Computed values

compound	symmetry	functional	result
Tm3Ir	Pnma	r²SCAN	formation energy per atom -0.71 eV atom⁻¹
Tl2HgUBr6	P1	r2SCAN+U	E above hull 69 meV/atom; theoretical density 5.28 g/cm^3